We ran AM05 on PdCaO3 [P63mc] and found that its harmonic mean of the directional hole effective masses is 2.024 m_0.
We ran DFT (PBEsol) on BaLi2GeS4 [I-42m] and found that its electron effective mass m* is 0.42 m_0.
When CoIr5Ta2 [Amm2] ((001)-plane biaxial strain: +1%) is calculated with PET-OMat-S (machine-learned potential), the ΔE vs. the undeformed cell is 5.356 meV/atom and the average in-plane stress (tensile positive) is 5.766 GPa.
We ran DFT (PBEsol) on Mo8Cr2Ta [C2/m] and found that its B0 is 269 GPa.